ωB97M(2)//PBE0-D3(BJ) gives the gas-phase reaction ZnMe2(PH3) → ZnMe2 + PH3 (remark: not checked against measurements; a ligand is only loosely held) a bond dissociation enthalpy at 298 K of 6.3 kJ/mol.
PBE0-D3(BJ) gives the gas-phase reaction GaH2(iBu) → GaH2 + iBu (remark: not checked against measurements) a bond dissociation enthalpy at 298 K of 290.7 kJ/mol and a reaction entropy at 298 K and 1 bar of 175 J/(mol K).
ωB97M-V//PBE0-D3(BJ) gives the gas-phase reaction GeMe3I → GeMe2I + Me a bond dissociation enthalpy at 298 K of 327.4 kJ/mol, a Gibbs energy of reaction at 298 K and 1 bar of 276 kJ/mol, a Gibbs energy of reaction at 500 K and 1 bar of 241 kJ/mol and a Gibbs energy of reaction at 700 K and 1 bar of 206 kJ/mol.
ωB97M-V//PBE0-D3(BJ) gives the gas-phase reaction ZnCl(OPh) → ZnCl + OPh (remark: not checked against measurements) a bond dissociation enthalpy at 298 K of 282.6 kJ/mol, a Gibbs energy of reaction at 298 K and 1 bar of 235 kJ/mol, a Gibbs energy of reaction at 500 K and 1 bar of 201 kJ/mol and a Gibbs energy of reaction at 700 K and 1 bar of 166 kJ/mol.